| crystal | system | functional | remark | ΔE_TS vs. DB⁰ + NH3(g) [eV] |
|---|---|---|---|---|
| a Si dangling bond (backed by two N and one O) near the interface of Si2N2O on Si(001) | 3.4 Å into the amorphous Si2N2O from interface 2, total charge 0, reaction: Si• + NH3 → Si-NH2 + H | HISS | one path at one site in one model; the bonds that change differ from those named; the released atom ends up bonded, not free; an end point may not be fully relaxed; not checked against measurements | 1.83 |
| Si dangling bond (three O back bonds) near the SiO2/Si(001) interface (model 3) | 3.6 Å into the amorphous SiO2 from interface 2, total charge 0, reaction: Si• + NH3 → Si-NH2 + H | HISS | one path at one site in one model; the bonds that change differ from those named; not checked against measurements | 0.38 |